Simulation summary

Formula & Theory & Hirshfeld charge on the In in the product [e] & Hirshfeld charge on the Si in the product [e] \\
\hline
gas-phase insertion pathway from InF3 + SiHCl to In(SiHClF)F2 & ωB97X-D3(BJ) & 0.69 & 0.34 \\